{"formula": "MnPt2", "sg": "I4/mmm", "case": "(001) surface", "xc": "r2SCAN", "E_surf [J m⁻²]": 1.6}
{"formula": "Rb2SCl4", "sg": "I4/mmm, #139", "case": "(1 1 1) facet", "xc": "r2SCAN+rVV10", "E_surf [J m⁻²]": 0.2}
{"formula": "cubic Laves phase YCo2", "sg": "Fd-3m", "case": "(311) surface", "xc": "r2SCAN", "E_surf [J m⁻²]": 1.5}
{"formula": "Ba2SrWO6", "sg": "Fm-3m, #225", "case": "(1 1 0) facet", "xc": "r2SCAN", "E_surf [J m⁻²]": 1.0}
{"formula": "Fe5Co3", "sg": "Im-3m, #229", "case": "(1 0 0) facet", "xc": "r2SCAN", "E_surf [J m⁻²]": 2.9}
{"formula": "Ti12Fe12N5", "sg": "F-43m, #216", "case": "(1 0 0) facet", "xc": "r2SCAN", "E_surf [J m⁻²]": 2.7}
{"formula": "CoCuBe", "sg": "P4/mmm", "case": "(101) surface", "xc": "PBEsol", "E_surf [J m⁻²]": 2.3}
{"formula": "CrRu3Si2", "sg": "P-3m1, #164", "case": "(0001) facet", "xc": "r2SCAN", "E_surf [J m⁻²]": 2.5}